Cu2 Ir1 in P6̄2m, No. 189 was studied in HSE06 hybrid DFT, where its calculated VBM–CBM gap equals 0.00 eV.
Cu2 Sn1 Sr1 in R3̄m, No. 166 was studied in r2SCAN meta-GGA, where its ΔHf equals -0.28 eV per atom.
Cu1 In1 in P6₃/mmc, No. 194 (under 10 GPa) was studied in SOGGA (remark: without LO-TO splitting), where its highest-frequency Γ mode without LO–TO splitting equals 304 cm-1.
Within DFT-LDA, Pd2CuSn in P4/mmm is found to have a ΔHf of -0.35 eV per atom.
Cu1 Ga1 Y2 in Fm3̄m, No. 225 was studied in DFT (PBEsol), where its mean atomic volume equals 21.3 Å³ per atom.
Within AM05, Au1 Cd5 in P6̄2m, No. 189 is found to have a mean atomic volume of 19.6 Å³ per atom.
Within DFT (PBEsol), Nb5 Ni1 in Cmmm, No. 65 (+1% (001) biaxial strain) is found to have a DOS within ~0.2 eV of EF of 1.006 states/eV per atom, an energy difference ΔE with respect to the unstrained lattice of 2.902 meV/atom and a mean in-plane stress (negative in compression) of 2.686 GPa.
PdAgN2 in P63/mmc was studied in HSE06 hybrid DFT, where its ΔHf equals 1.26 eV per atom.